First-principles data

At the DFT (r2SCAN) level, a (111)-oriented L12 Mn3Sb surface in Pm-3m (4.3 Å thick) shows an average nearest-neighbor distance of 2.656 Å, a separation of the film's two opposite outermost atomic planes of 2.969 Å and a minimum atomic pair distance r_min of 2.635 Å.
At the hybrid DFT (HSE06) level, a (11-20)-oriented rhombohedral KClF2 surface in R-3m (8.6 Å thick) shows an average nearest-neighbor distance of 2.038 Å, a separation of the film's two opposite outermost atomic planes of 6.482 Å and a minimum atomic pair distance r_min of 1.846 Å.
At the DFT (r2SCAN) level, a (100)-oriented tetragonal Sc5PSe4 surface in I4/m (4.3 Å thick) shows an average nearest-neighbor distance of 2.575 Å, a separation of the film's two opposite outermost atomic planes of 3.943 Å and a minimum atomic pair distance r_min of 2.534 Å.
At the DFT (r2SCAN) level, the (110) surface of IrNi3B2 in C2/m (10.1 Å film) shows an average nearest-neighbor distance of 2.010 Å, a separation of the film's two opposite outermost atomic planes of 8.720 Å and a minimum atomic pair distance r_min of 1.940 Å.
According to hybrid DFT (HSE06), a (100)-oriented tetragonal LaAgOSe surface in P4/nmm (10.2 Å thick) has an average nearest-neighbor distance of 2.483 Å, a separation of the film's two opposite outermost atomic planes of 8.386 Å and a minimum atomic pair distance r_min of 2.208 Å.
At the DFT (r2SCAN) level, the (001) surface of CaLaSi2 in Cmcm (13.1 Å film) shows an average nearest-neighbor distance of 2.730 Å, a separation of the film's two opposite outermost atomic planes of 11.99 Å and a minimum atomic pair distance r_min of 2.368 Å.
At the DFT (PBEsol) level, a (110)-oriented tetragonal MgCo3Al2 surface in P4/mmm (8.1 Å thick) shows an average nearest-neighbor distance of 2.429 Å, a separation of the film's two opposite outermost atomic planes of 6.756 Å and a minimum atomic pair distance r_min of 2.325 Å.
According to DFT (r2SCAN), a (11-20)-oriented rhombohedral Mg4Au3Cu surface in R-3m (11.4 Å thick) has an average nearest-neighbor distance of 2.736 Å, a separation of the film's two opposite outermost atomic planes of 9.269 Å and a minimum atomic pair distance r_min of 2.664 Å.
According to DFT (r2SCAN), a (100)-oriented tetragonal Nb2MoGa2 surface in P4/mbm (10.1 Å thick) has an average nearest-neighbor distance of 2.593 Å, a separation of the film's two opposite outermost atomic planes of 9.168 Å and a minimum atomic pair distance r_min of 2.481 Å.
According to DFT (PBEsol), a (010) surface slab of Ca2AlSi (around 11 Å in thickness, indices relative to the ordered structure's axes, outermost Ca exchanged for Li) has an average nearest-neighbor distance of 2.732 Å, a distance between the outermost atomic planes of 8.816 Å and a distance from a substituted site to the nearest host atom in the film of 2.730 Å.
According to DFT (r2SCAN), a (110)-oriented tetragonal Co2PtPd surface in P4/mmm (3.7 Å thick) has an average nearest-neighbor distance of 2.525 Å, a separation of the film's two opposite outermost atomic planes of 1.944 Å and a minimum atomic pair distance r_min of 2.467 Å.
According to DFT (r2SCAN), the (11-20) surface of Ti2AgCu3 in P3m1 (4.0 Å film) has an average nearest-neighbor distance of 2.538 Å, a separation of the film's two opposite outermost atomic planes of 2.902 Å and a minimum atomic pair distance r_min of 2.312 Å.
At the DFT (r2SCAN) level, a (11-20)-oriented trigonal InSnSb surface in P3m1 (4.3 Å thick) shows an average nearest-neighbor distance of 2.879 Å, a separation of the film's two opposite outermost atomic planes of 2.643 Å and a minimum atomic pair distance r_min of 2.876 Å.
At the DFT (PBEsol) level, the (010) surface of MnFe6Al5 in Cmmm (6.0 Å film) shows an average nearest-neighbor distance of 2.417 Å, a separation of the film's two opposite outermost atomic planes of 4.306 Å and a minimum atomic pair distance r_min of 2.385 Å.
According to DFT (r2SCAN), the (110) surface of Ca4LaSe5 in I4/mmm (8.9 Å film) has an average nearest-neighbor distance of 2.921 Å, a separation of the film's two opposite outermost atomic planes of 6.309 Å and a minimum atomic pair distance r_min of 2.869 Å.
At the DFT (PBEsol) level, a (111) surface slab of TiAl3 (titanium trialuminide) (approximately 11 Å thick, with Co on the outermost Al sites) shows an average nearest-neighbor distance of 2.499 Å, a distance between the outermost atomic planes of 8.960 Å and a distance from a substituted site to the nearest host atom in the film of 2.345 Å.
At the hybrid DFT (HSE06) level, a (010)-oriented orthorhombic silver indium selenide surface (12.8 Å thick) shows an average nearest-neighbor distance of 2.576 Å, a separation of the film's two opposite outermost atomic planes of 11.65 Å and a minimum atomic pair distance r_min of 2.471 Å.
At the hybrid DFT (HSE06) level, the (11-20) surface of YCuSe2 in P3m1 (6.1 Å film) shows an average nearest-neighbor distance of 2.488 Å, a separation of the film's two opposite outermost atomic planes of 4.432 Å and a minimum atomic pair distance r_min of 2.347 Å.
At the DFT (PBEsol) level, the (001) surface of PdIn4 in P4/nbm (17.4 Å film) shows an average nearest-neighbor distance of 2.753 Å, a separation of the film's two opposite outermost atomic planes of 14.43 Å and a minimum atomic pair distance r_min of 2.723 Å.
At the hybrid DFT (HSE06) level, a (11-20)-oriented trigonal Th2N2S surface in P-3m1 (15.9 Å thick) shows an average nearest-neighbor distance of 2.445 Å, a separation of the film's two opposite outermost atomic planes of 14.04 Å and a minimum atomic pair distance r_min of 2.223 Å.
At the DFT (r2SCAN) level, a (100)-oriented tetragonal CaPdAgSi2 surface in I-4m2 (10.5 Å thick) shows an average nearest-neighbor distance of 2.547 Å, a separation of the film's two opposite outermost atomic planes of 8.941 Å and a minimum atomic pair distance r_min of 2.307 Å.
At the DFT (r2SCAN) level, a (0001)-oriented rhombohedral Ag2Al3 surface in R-3m (10.8 Å thick) shows an average nearest-neighbor distance of 2.839 Å, a separation of the film's two opposite outermost atomic planes of 9.120 Å and a minimum atomic pair distance r_min of 2.819 Å.
At the hybrid DFT (HSE06) level, the (001) surface plane of monoclinic BaTiO3 (barium titanate) in P21/m (18.9 Å thick) shows an average nearest-neighbor distance of 1.979 Å, a separation of the film's two opposite outermost atomic planes of 16.84 Å and a minimum atomic pair distance r_min of 1.711 Å.
At the DFT (r2SCAN) level, the (11-20) surface of Pb2TaRuO6 in R-3 (11.3 Å film) shows an average nearest-neighbor distance of 2.050 Å, a separation of the film's two opposite outermost atomic planes of 10.76 Å and a minimum atomic pair distance r_min of 1.835 Å.